Computed values

At the PBEsol+DMFT level, Ni2CuSn [Amm2] shows a maximum PM-phase persistent d-shell moment of 0.082 μB, a largest unscreened (instantaneous) d-shell local moment of 0.973 μB and a quasiparticle mass enhancement factor m*/mb of 1.383. At the PBEsol+DMFT level, Cu3FeS4 [P-43m] shows a maximum PM-phase persistent d-shell moment of 2.180 μB and a largest unscreened (instantaneous) d-shell local moment of 2.583 μB. At the PBEsol+DMFT level, Hf4MnFeIr2 [P4/nmm] (superlattice with a 2 + 2 repeat) shows a maximum PM-phase persistent d-shell moment of 0.931 μB, a largest unscreened (instantaneous) d-shell local moment of 1.855 μB and a quasiparticle mass enhancement factor m*/mb of 1.986. According to PBEsol+DMFT, Ta5VPdAu [Pm] (2 + 2 superlattice) has a maximum PM-phase persistent d-shell moment of 1.001 μB, a largest unscreened (instantaneous) d-shell local moment of 2.086 μB and a quasiparticle mass enhancement factor m*/mb of 1.354. At the PBEsol+DMFT level, HfTiW4N2 [P4mm] (1 + 1 superlattice) shows a maximum PM-phase persistent d-shell moment of 0.078 μB, a largest unscreened (instantaneous) d-shell local moment of 1.481 μB and a quasiparticle mass enhancement factor m*/mb of 1.027. According to PBEsol+DMFT, PtPdNiAl [Pmmm] has a maximum PM-phase persistent d-shell moment of 0.387 μB, a largest unscreened (instantaneous) d-shell local moment of 1.034 μB and a quasiparticle mass enhancement factor m*/mb of 1.942. According to PBEsol+DMFT, NbCo2Ga [Fm-3m] has a maximum PM-phase persistent d-shell moment of 0.540 μB, a largest unscreened (instantaneous) d-shell local moment of 1.694 μB and a quasiparticle mass enhancement factor m*/mb of 1.976. At the PBEsol+DMFT level, CrZrTaC3 [Imm2] shows a maximum PM-phase persistent d-shell moment of 1.685 μB and a largest unscreened (instantaneous) d-shell local moment of 2.428 μB.